Simulation summary

With rev-vdW-DF2, we obtain for a neutral Mo_i center in WMoS3Te (space group No. 160) (24-atom cell) a theoretical E_gap (HOMO-LUMO) of 0.000 eV.

With HSE06+D3(BJ), we obtain for an I_Te center (site 3 of 4) in InGa5Te4S2 (space group No. 8) (12.5% I) a theoretical maximum gap around the Fermi energy of 0.923 eV and a theoretical E_gap (HOMO-LUMO) of 0.000 eV.

With HSE06+D3, we obtain for InAlS2Se (space group No. 36) a cell parameter a of 3.839 Å, a b-axis length of 19.88 Å, a unit cell dimension c of 6.184 Å, a mass per unit volume of 4.010 g/cm3, a mean distance to the closest neighbouring atom of 2.331 Å and a mean spacing of neighbouring layers of 9.939 Å.

With PBEsol, we obtain for MgY2ScC (space group No. 123) a DOS within ~0.4 eV of EF of 0.920 states/eV per atom.

Calculations on a neutral Cd_Hg center (site 1 of 2) in CdHgZnSe3 (space group No. 1) (24-atom cell, from the pure elements) with r²SCAN (remark: doubtful: it includes the strain energy of another functional's geometry) yield a formation energy E_f of -1.1 eV.

Calculations on a Cd_Zn center (site 1 of 5) in Mg3Zn5Se4Te4 (space group No. 6) (1 in 10) with HSE06 (remark: doubtful: it includes the strain energy of another functional's geometry) yield a substitution energy E_sub of 0.1 eV.

Calculations on a B_O center in Zr6NO (space group No. 163) (1 in 4) with PBEsol yield a substitution energy E_sub of 5.5 eV.

Calculations on the YSc2N3 (100) surface (space group No. 11) (16.9 Å film) with HSE06 yield a valence band maximum below the vacuum level of 3.4 eV.

With r²SCAN, we obtain for a (101)-oriented film of YNi2Cu4 (about 8 Å thick (on the ordered crystal's own axes), with Au for the outermost Cu) a DOS within ~0.2 eV of EF of 0.601 states/eV per atom.

With LDA, we obtain for the (0001) surface of TaSn2 (space group P6422) (14.8 Å film) an E_vac − EF of 4.5 eV.

With r2SCAN+rVV10, we obtain for AuZnGe (space group No. 216) a DOS within ~0.4 eV of EF of 0.262 states/eV per atom.

With GAM, we obtain for a neutral Si_Sn center in SnSi3 (space group No. 59) (32-atom cell, Sn-rich) (remark: doubtful: it includes the strain energy of another functional's geometry) a formation energy E_f of -0.4 eV.